SrAu₄In [F4̄3m]; r2SCAN; DOS at the Fermi level 0.56 per eV per atom
Ba₆Pd₂AgAu [R3]; r2SCAN; DOS at the Fermi level 0.49 per eV per atom
Hf3Rh2Pd [Cmmm]; r2SCAN; DOS at the Fermi level 0.86 per eV per atom
Na₂FePdO₄ [P2/m]; r2SCAN+U; DOS at the Fermi level 0.038 per eV per atom
Ba2RhPt [R3m]; r2SCAN+rVV10; DOS at the Fermi level 0.30 per eV per atom
MnFe₃Rh₄ [P4/mmm]; r2SCAN; DOS at the Fermi level 0.33 per eV per atom
Fe3CoP4 [Pm]; r2SCAN; DOS at the Fermi level 0.19 per eV per atom
Au2UI8 [P-1]; r2SCAN+rVV10; DOS at the Fermi level 0.092 per eV per atom